orthorhombic Ge4Ni4Y3 (Immm) by MACE-MPA-0 (machine-learned potential) → enthalpy of formation -0.74 eV per atom
Mg2CoAs2O8 (P-1) by AM05 (remark: doubtful: it includes the strain energy of another functional's geometry) → enthalpy of formation -1.48 eV per atom